Simulation summary

antipolar Pbca HfO2 (100) slab in vacuum (6 cation layers), orientation given for a 10.0 × 5.2 × 5.0 Å bulk cell, each surface carrying 1 adsorbed NH3 per 26 Å² / r²SCAN+rVV10 (remark: not checked against measurements; sensitive to the arrangement of H) / abs(E_vac(top face) − E_vac(bottom face)): 0.01 eV / IE shift vs. bare film (from bulk Ev, avg. of both faces): -2.15 eV
a free-standing (001) film of 6 cation layers cut from non-polar orthorhombic (Pbcn) Hf0.5Zr0.5O2, indexed on a 5.0 × 5.7 × 5.2 Å cell, Hf and Zr in alternate planes, with 1 H2O taken up on each face per 28 Å² cell / HSE06 on r²SCAN+rVV10 geometries (remark: not checked against measurements; sensitive to the arrangement of H) / abs(E_vac(top face) − E_vac(bottom face)): 0.01 eV / IE shift vs. bare film (from bulk Ev, avg. of both faces): -0.85 eV
free-standing (101) slab of tetragonal (P42/nmc) ZrO2 with 5 cation layers, orientation given for a 3.6 × 3.6 × 5.2 Å bulk cell, each surface carrying 1 adsorbed HF per 45 Å² / r²SCAN on r²SCAN+rVV10 geometries (remark: not checked against measurements; sensitive to the arrangement of H) / abs(E_vac(top face) − E_vac(bottom face)): 0.01 eV
free-standing α-Al2O3 in the corundum structure (R-3c, (10-10) slab, thickness = 12 cation layers), orientation given for a 4.8 × 4.8 × 13.0 Å bulk cell, each surface carrying 3 adsorbed NH3 per 62 Å² / LDA on r²SCAN+rVV10 geometries (remark: not checked against measurements; sensitive to the arrangement of H) / abs(E_vac(top face) − E_vac(bottom face)): 0.00 eV